## KCa4B3O9 (Ama2, no. 40), substitutional F impurity at the O site (F_O), site 4b at 0.25 0.03 0.59, in the growth that favours it most
r²SCAN with HSE06 band edges results
energy of defect formation with the Fermi level at the gap centre: 0.47 eV

## HTeO3 (Pna2_1, no. 33), substitutional N impurity at the O site (N_O), site 4a at 0.23 0.0 0.68, in equilibrium with the phases into which the crystal would decompose
r²SCAN+rVV10 with HSE06 band edges results
energy of defect formation with the Fermi level at the gap centre: 3.32 eV

## GaN, Sn migration by the interstitial mechanism, wurtzite, charge +2
RPA+ on r²SCAN's orbitals results
remark: this method missed its lab check
barrier height for (0 0 1) in-plane migration: 1.23 eV

## monoclinic ZrO2, Sr-Ca pair (Sr_Zr–Ca_Zr)
HSE results
remark: the host may rearrange around Ca_Zr–Sr_Zr(0); the host may rearrange around Ca_Zr–Sr_Zr(-2)
(−2/0) charge transition level above the VBM: 1.40 eV
(−2/0) charge transition level below the CBM: 3.81 eV

## PtMn2Se6 (C2/m, no. 12)
r²SCAN+rVV10 results
monolayer IP: 5.48 eV
E_vac − E_CBM (monolayer): 4.95 eV
layer height h from lowest to highest nucleus: 2.78 angstrom
relaxation strain of the exfoliated layer: -0.2 %
interlayer d-spacing of the bulk: 5.93 angstrom
nearest atom-pair distance across the interlayer gap: 3.75 angstrom

## delafossite InAgO2 (R-3m, no. 166), interstitial In (In_i), in equilibrium with the phases into which the crystal would decompose
r²SCAN with HSE06 band edges results
remark: further charges may be stable
energy of defect formation with the Fermi level at the gap centre: 3.58 eV

## Ba2NdSbO6 (R-3), K on Ba's site, in the growth that favours it most
r²SCAN with HSE06 band edges results
energy of defect formation with the Fermi level at the gap centre: -0.84 eV

## Sn7Mg12Ba2 (10-10) surface (P-3, no. 147), top layer Mg, then MgSn, from the bulk band edges
HSE results
valence band maximum below the vacuum level: 3.87 eV

## TaAu3Te4 (110) surface (P-43m, no. 215), top layer half a layer of Au2Te2, then AuTaTe2, from the bulk band edges
r²SCAN+rVV10 results
valence band maximum below the vacuum level: 4.52 eV

## Mg2B24C (001) surface (P-4n2, no. 118), top layer 2 B, then 10 B, from the bulk band edges
r²SCAN results
electron affinity χ: 3.19 eV

## Al(OH)2Br·2H2O (100) surface (C2/c, no. 15), top layer half a layer of H, then half a layer of H and O, from the bulk band edges
HSE results
valence band maximum below the vacuum level: 7.05 eV

## chalcopyrite-type SnZnP2, substitutional C impurity at the P site (C_P)
HSE results
(−1/0) charge transition level above the VBM: 0.04 eV
(−1/0) charge transition level below the CBM: 1.63 eV

## Al2Fe3Si3 (P-1, no. 2), H at an interstitial site (H_i)
r²SCAN with HSE06 band edges results
no. of unpaired electrons for defect charge +1: 0.00
no. of unpaired electrons for defect charge 0: 1

## GaAgP2Se6 (P-31c, no. 163)
r²SCAN+rVV10 results
theoretical monolayer bandgap Eg: 1.31 eV
theoretical minimum direct band gap of the monolayer: 1.40 eV

## CdSnSbP (Cc), In on Cd's site, in the growth that favours it most
r²SCAN+rVV10 with HSE06 band edges results
ΔEf(q = +1) with the Fermi energy at the VBM: -0.13 eV
ΔEf(q = 0) with the Fermi energy at the VBM: 0.46 eV

## AlSiSe3 (P-31m)
r²SCAN+rVV10 results
E_vac − E_CBM (monolayer): 3.48 eV
layer height h from lowest to highest nucleus: 3.27 angstrom
relaxation strain of the exfoliated layer: 0.0 %
interlayer d-spacing of the bulk: 6.68 angstrom
nearest atom-pair distance across the interlayer gap: 3.87 angstrom